DFT results

At the AM05 level, antiperovskite Mn₃PtN (lattice parameters set to Mn₃CuN values) shows a net magnetic moment of 1.91 μB per atom.
According to DFT-PBEsol, cubic Co₄Mn₃Fe (No. 229) has a net magnetic moment of 2.10 μB per atom.
According to hybrid DFT (HSE06), trigonal LaIrBiO₆ (No. 149) has a net magnetic moment of 0.11 μB per atom.
According to optB88-vdW+U+SOC, hexagonal Nd₂AuZnSi₂ (No. 187) (6 GPa) has a net magnetic moment of 1.11 μB per atom.